When Zn2CoWO6 in #146 is calculated with r²SCAN+U, the mean atomic volume is 10.7 Å3/atom.

When SrPtPoO6 in #149 is calculated with r2SCAN, the mean atomic volume is 15.0 Å3/atom.

When Bi2HgIrO8 in #65 is calculated with r2SCAN, the mean atomic volume is 13.8 Å3/atom.

When YIr3Ge2 in #191 is calculated with r2SCAN, the mean atomic volume is 17.0 Å3/atom.

When SrCu4In2 in I4/mcm is calculated with r2SCAN, the mean atomic volume is 18.5 Å3/atom.

When SrCoGe3 in #65 is calculated with r2SCAN, the mean atomic volume is 19.8 Å3/atom.

We ran r2SCAN on Pd2HfGa in #59 and found that its mean atomic volume is 16.1 Å3/atom.

When Cs3Pa2O5F2 in #139 is calculated with r2SCAN, the mean atomic volume is 20.1 Å3/atom.